Calculated properties

Crystal	Space group	Method	Result
Y₄IrAl	F-43m, #216	r²SCAN	plasma frequency 1.27 eV; rms Fermi velocity 1.53 ×10⁵ m/s; resistivity times mean free path 52.9 ×10⁻¹⁶ Ω m²
AgBi₂SbS₆	R3, #146	r2SCAN+rVV10	bulk over shear modulus 3.56; longitudinal sound speed 3.31 km/s; transverse sound speed 1.50 km/s; mean sound speed 1.69 km/s; Debye temperature 174 K; minimum lattice thermal conductivity 0.42 W/(m K)
CsMgSbS₃	P2₁/m, #11	r2SCAN with spin–orbit coupling	valence spin splitting 0.00 meV; valence spin splitting coefficient α 0.00 eV Å; conduction spin splitting 0.00 meV; conduction spin splitting coefficient α 0.00 eV Å
Sr₃GeS₄	Pmmm, #47	r2SCAN+rVV10	hole mass (along b) 0.22 m_e; hole mass (along a) 2.5 m_e; hole mass (along c) 3.9 m_e
Rb₂SrNpO₄	P2/m, #10	HSE	calculated band gap 3.1 eV
Y₃Ag₄Ga₂	C2/m, #12	r²SCAN	elastic constant (C46) -2.2 GPa
TaRuGa	P-62m, #189	r²SCAN	volume 15 Å³ per atom
C₂₀H₁₈S₂	Cmc2₁, #36	r2SCAN+rVV10	distance to the next valence band 0.00 eV